DFT results

crystal	symmetry	theory	result
tetragonal Ba₃O(O₂)₂	I4mm, No. 107	HSE06	calculated smallest valence-to-conduction band separation at the same k-point 3.24 eV; bandgap calculated with spin–orbit coupling (SOC) 2.99 eV
monoclinic HgIr₂Se₄ (mercury iridium selenide)	P2/m, No. 10	r2SCAN	formation energy -0.27 eV atom⁻¹
hexagonal Rb(HNO₃)₃(NO₃)	P6₃, No. 173	r²SCAN+rVV10	density 2.14 g cm⁻³; energy above the convex hull of competing phases 5 meV per atom; crystal binding energy relative to isolated atoms 3.71 eV atom⁻¹
rhombohedral Ba₂NF	R-3m, No. 166	G0W0 from r²SCAN	one-shot GW band gap 2.09 eV